DFT results

Calculations on perovskite-phase SrTiO₃ with Ca occupying 4 of the Sr sites in 8 formula units (model: one quasi-random cell, film orientation: (111), biaxial strain: 0%, space group: P1) with r2SCAN+rVV10 (remark: not checked against measurements) yield a ⟨σ∥⟩ (tension positive) of 0.3 GPa.